| formula | space group | functional | bulk modulus B_0 [GPa] |
|---|---|---|---|
| NaSr5Ca2MnMo7O32 | P2 | r2SCAN+rVV10 | 73 |